First-principles data

With PBE+D3(BJ), we obtain for HfZr2TaSe8 in P2/m an enthalpy of formation of -1.18 eV/atom.